First-principles data

## Ga2HgS2Se2 (P1), neutral vacancy on the S sublattice (site 2 of 2), 35-atom supercell, elemental reference states
r²SCAN results
formation energy: 2.18 eV

## Al7GaN4P4 (Cm), neutral vacancy on the N sublattice (site 1 of 4), 48-atom supercell, elemental reference states
r²SCAN results
formation energy: 4.33 eV

## In3GaAl2Sb6 (P2), neutral In vacancy (site 1 of 2), 24-atom cell, from the pure elements
PET-OMAD-S (machine-learned potential) results
formation energy: 2.25 eV

## Pd6ZrLa (P4/mmm), neutral vacancy on the Pd sublattice (next to 8 Pd and 4 Zr), 32-atom supercell, elemental reference states
HSE results
remark: doubtful: it includes the strain energy of another functional's geometry
formation energy: 2.49 eV

## InZn3Hf2 (Fmmm), neutral vacancy on the Zn sublattice (next to 6 Hf, 3 In and 2 Zn), 36-atom supercell, elemental reference states
HSE results
remark: doubtful: it includes the strain energy of another functional's geometry
formation energy: 2.03 eV

## MgHg3ZnTe5 (Cm), neutral Te vacancy (site 4 of 5), 30-atom cell, from the pure elements
r²SCAN results
formation energy: 3.80 eV

## Ge9Si5 (Cm), neutral Si interstitial, 42-atom cell, Si-rich
r2SCAN+rVV10 results
remark: doubtful: it includes the strain energy of another functional's geometry
formation energy: 4.43 eV

## Pt2IrY3Mg3 (P31m), neutral N at an interstitial site, 27-atom supercell, elemental reference states
mBEEF results
remark: doubtful: it includes the strain energy of another functional's geometry
formation energy: -1.16 eV

## Mo14NbTi (Cmmm), neutral vacancy on the Mo sublattice (site 6 of 6), 32-atom supercell, elemental reference states
r2SCAN-L results
remark: doubtful: it includes the strain energy of another functional's geometry
formation energy: 3.10 eV

## In2La6NO (Fm-3m), neutral vacancy on the O sublattice, 40-atom supercell, elemental reference states
HSE results
remark: doubtful: it includes the strain energy of another functional's geometry
formation energy: 6.77 eV

## Zn3Hg2CdS6 (P3m1), neutral vacancy on the Hg sublattice (site 1 of 2), 48-atom supercell, elemental reference states
GGA-PBEsol results
remark: doubtful
formation energy: 1.97 eV

## Y6BS5 (C2/m), neutral vacancy on the S sublattice (site 2 of 3), 36-atom supercell, elemental reference states
r²SCAN results
formation energy: 4.95 eV

## CuMgBaAs2 (I-4m2), neutral vacancy on the Ba sublattice, 25-atom supercell, elemental reference states
GGA-PBEsol results
formation energy: 4.09 eV

## InYI6, neutral Y antisite on the In site in a sheet, 32-atom supercell, elemental reference states
HSE results
formation energy: -4.28 eV

## LaFe3Ge2 (P63/mmc), neutral N interstitial, 36-atom cell, from the pure elements
GGA-PBEsol results
formation energy: -0.40 eV

## Al3Ag2La (P6/mmm), neutral vacancy on the Ag sublattice, 36-atom supercell, elemental reference states
r²SCAN results
formation energy: 0.71 eV